First-principles data

[rMS-RPBEl] Sr2Ca2Mg2P2BiSb in Cm: atomic volume = 30.1 Å3/atom
[MS2] Ir2LaTa2 in I4/mmm, No. 139: atomic volume = 20.8 Å3/atom
[DFT-PBEsol] CoIrNb in P6_3/mmc, No. 194, +3.6% strain applied along the [11-20] axis: atomic volume = 13.8 Å3/atom
[PET-MAD-S 1.6 (machine-learned potential)] GaAl4P5 in Imm2: atomic volume = 20.5 Å3/atom